1. ZrTa2 [P-3m1]: r²SCAN+D4 E_form 0.14 eV/atom
2. Y3Te4 [R-3m]: r²SCAN+rVV10 volumetric mass density 5.63 g/cm3, decomposition energy (negative if stable) 100 meV per atom, atomization energy per atom 4.87 eV/atom, total DOS at the Fermi energy 0.26 per eV per atom
3. SmVO4 [P2_1/c], temperature: 300: r²SCAN+U r2SCAN+U Boltzmann-transport lattice thermal conductivity κ_l along the highest-κ direction at 300 K 2.57 W/mK, directionally averaged isotopically pure lattice thermal conductivity κ_lat at 300 K from the Boltzmann transport equation with r²SCAN+U 2.34 W/mK, r2SCAN+U BTE 4ph share of heat-carrying phonon scattering at T = 300 K 9.2 %, thermal-conductivity-weighted median phonon mean free path Λ_50 at 300 K (Boltzmann transport, r2SCAN with Hubbard U) 10.1 nm, r2SCAN+U phonon thermal conductivity in the a direction at 300 K from Boltzmann transport theory 2.10 W/mK, lattice thermal conductivity along the b axis at 300 K (BTE, r2SCAN+U) 2.33 W/mK
4. ZnGeAs2 [Pbam]: r²SCAN with spin-orbit coupling signed inversion gap at the r2SCAN level (positive if normal, negative if inverted) -0.08 eV